DFT results

At the r2SCAN+rVV10 level, a free-standing (001) film of 6 cation layers cut from tetragonal (P42/nmc) Hf0.5Zr0.5O2 (indexed on a 3.6 × 3.6 × 5.2 Å cell, Hf and Zr in alternate planes, with 2 × (O replaced by 2 F) on each face per 26 Å² cell) (remark: not checked against measurements; the bare film is only metastable; it may have no barrier to the lower form; only metastable) shows a reaction energy relative to the bare film per O replaced by 2 F, consuming HF and releasing H2O (negative if favorable) of -2.067 eV and a change in ionization potential relative to the bare film (from the bulk VBM, averaged over both surfaces) of 0.50 eV. At the one-shot HSE06 on r2SCAN+rVV10 orbitals and geometries level, a Pca2_1 ZrO2 (101) slab in vacuum (8 cation layers) (polar axis ∥ c, 1 × (O → N at the P+ surface, O → F at the P− surface)/37 Å²) (remark: not checked against measurements; the bare film is only metastable) shows an energy change from the bare film (per pair of charges put on the faces, taking up HF and NH3 and giving off H2O, negative if favorable) of -0.570 eV and a change in ionization potential relative to the bare film (from the bulk VBM, averaged over both surfaces) of 0.16 eV.